DFT results

Ti2Mo2Ni (I4/mmm) | DFT (r2SCAN) | unscreened Drude plasma frequency ħω_p 4.34 eV | minimum Drude plasma frequency over polarization directions 3.28 eV | ħω of the lowest plasmon 12.46 eV | percentage of solar radiation absorbed by an opaque slab 37 % | T_vis of a 10 nm film 14 % | hyperbolic spectral bandwidth Δ(ħω) 0.00 eV
TaZr2B6 (P6/mmm) | DFT (r2SCAN) | B0 266 GPa
Eu2HoTaO6 (P21/c) | DFT (r2SCAN) | C11 245 GPa | C12 130 GPa | C13 93.5 GPa | C22 258 GPa | C23 88.0 GPa | C33 280 GPa
SnAu2Ca (Fm-3m) | DFT (r2SCAN) | reflectance dip wavelength 530 nm | reflectivity at the bottom of the spectral dip 68 %
Pt4La3Ge4 (Immm) | DFT (r2SCAN) | real permittivity ε′ at 633 nm 0.61 | imaginary part of the dielectric constant at a wavelength of 633 nm 12
Bi2Mg (P4/nmm) | r²SCAN+rVV10 | plasma frequency 4.59 eV | √⟨v_F²⟩ 8.70 ×10⁵ m/s | product of electrical resistivity ρ and carrier mean free path λ 22.6 ×10⁻¹⁶ Ω m² | minimum plasma energy ħω_p 1.23 eV | maximum Drude plasma frequency 5.56 eV | ρλ along the most favorable axis 15.7 ×10⁻¹⁶ Ω m²
CuCo4GaS8 (F-43m) | DFT (r2SCAN) | average Bader charge of Cu 0.57 e | average Bader charge of Co 0.82 e | average Bader charge of Ga 1.26 e | average Bader charge of S -0.64 e
VCoPd (C2/m) | DFT (r2SCAN) | mean Bader atomic volume of vanadium 9.7 Å³ | mean Bader atomic volume of cobalt 12.3 Å³ | mean Bader atomic volume of palladium 16.7 Å³
MnPd4Au4 (I4/mmm) | DFT (r2SCAN) | μ0M 0.37 T | spin polarization P at the Fermi energy -12 %
NaZnZr2F11 (C2/m) | r²SCAN shifted to the HSE06 gap | nc(589 nm) 1.46 | index of refraction along b at a wavelength of 589 nm 1.48 | RI (589 nm, ⊥ bc plane) 1.49
Au8Pt (I4/mmm) | DFT (r2SCAN) | 5d-projected local density of states at the Fermi level per eV per platinum atom 0.27 | 5d-projected local density of states at the Fermi level per eV per gold atom 0.089
CrPO4 (Imma) | r²SCAN+U shifted to the HSE06 gap | RI (long-wavelength limit) 1.77 | electronic part of the relative permittivity (εel) 3.12 | 589 nm refractive index 1.79 | birefringence in the long-wavelength limit 0.071 | Δn at 589 nm 0.074 | Vd 39